DFT results

Compound, Space group, Theory, Optical constant k of the film at 365 nm, Film refractive index at 365 nm
hafnium zirconium oxide HfZrO, Cmmm, "r2SCAN, with independent particles", 2.45, 2.60
Cd3SiAs6, Pnn2, "r2SCAN+rVV10 with the gap of HSE06, with independent particles", 1.69, 3.33
ScHf4Ir3Pt2Sn2Bi2Te, Imm2, "r2SCAN with the gap of HSE06, with independent particles", 2.54, 4.00
TaGeAs, P4/nmm, "r2SCAN, with independent particles", 2.68, 4.05
PaPtGa intermetallic, F-43m, "r2SCAN, with independent particles", 1.37, 3.82
Ge3TeSe2, Pnma, "r2SCAN+rVV10 with the gap of HSE06, with independent particles", 2.35, 3.82
zinc ruthenium telluride ZnRu2Te5, Imm2, "r2SCAN+rVV10 with the gap of HSE06, with independent particles", 2.28, 3.82
YInAl, P63/mmc, "r2SCAN, with independent particles", 3.03, 2.56